Computed values

compound & space group & case & theory & vacuum work function [eV] \\
\hline
BaInP (110) surface & P4/nmm & d$_{slab}$ = 9.6 Å & DFT (r2SCAN) & 3.53 \\